Calculated properties

With r²SCAN+rVV10, we obtain for an Al atom (in AlCl2; bonded to 2 Cl, and to Cl of the surface) of reacted AlMeCl2 (split into AlCl3 (with Cl from the slab, with no bond to the surface) and CH3 (on Si)) on Si(100)-(2×1), with one Cl on each dimer atom (coverage 0.85 per nm²) (remark: other products may be lower) an internuclear distance of the aluminum-chlorine bond of 2.08 Å, a r(Al_ads–Cl_surf) of 2.08 Å and a vertical distance above the highest heavy atom of the adsorbate-free surface of 2.6 Å.